{"compound": "SiO2", "space_group": "P6222", "system": "+0.75% shear strain between [1-100] and [11-20]", "method": "DFT-PBEsol", "energy relative to the unstrained structure [meV atom⁻¹]": 0.133, "shear stress τ [GPa]": 0.414}
{"compound": "GeSb₂Se₂Te₂", "system": "sheet, -0.75% biaxial strain in its plane", "method": "PET-OMAD-S (machine-learned potential)", "energy relative to the unstrained structure [meV atom⁻¹]": 0.517, "average in-plane stress (tensile positive) [N/m]": -0.550}
{"compound": "ordered In₀.₇₅Al₀.₂₅Sb₀.₇₅As₀.₂₅", "space_group": "Pmmm", "system": "+1.6% uniaxial strain along [100], other dimensions held", "method": "SevenNet-0 (machine-learned potential)", "energy relative to the unstrained structure [meV atom⁻¹]": 1.638, "uniaxial stress σ (positive in tension) [GPa]": 1.211}
{"compound": "ordered In₀.₅Ga₀.₅N", "space_group": "Cm", "system": "+0.8% uniaxial strain along [100]", "method": "PET-OMat-S (machine-learned potential)", "energy relative to the unstrained structure [meV atom⁻¹]": 0.518, "uniaxial stress σ (positive in tension) [GPa]": 1.501}
{"compound": "ScIn₃Al₂N₆", "space_group": "P3m1", "system": "+1.5% uniaxial strain along [0001]", "method": "PET-OMAD-S (machine-learned potential)", "energy relative to the unstrained structure [meV atom⁻¹]": 2.048, "uniaxial stress σ (positive in tension) [GPa]": 3.223}
{"compound": "Ti3Ni3Al2", "space_group": "Pm", "system": "+1% biaxial strain in the (001) plane", "method": "SevenNet-0 (machine-learned potential)", "energy relative to the unstrained structure [meV atom⁻¹]": 1.065, "average in-plane stress (tensile positive) [GPa]": 1.224}
{"compound": "BaPbHf₂O₆", "space_group": "P4/mmm", "system": "-3% biaxial strain in the (001) plane", "method": "SevenNet-l3i5 (machine-learned potential)", "energy relative to the unstrained structure [meV atom⁻¹]": 31.86, "average in-plane stress (tensile positive) [GPa]": -12.47}
{"compound": "Y₃AlO₆", "space_group": "R3", "system": "+1.6% biaxial strain in the (0001) plane", "method": "CHGNet 0.3.0 (machine-learned potential)", "energy relative to the unstrained structure [meV atom⁻¹]": 5.677, "average in-plane stress (tensile positive) [GPa]": 4.445}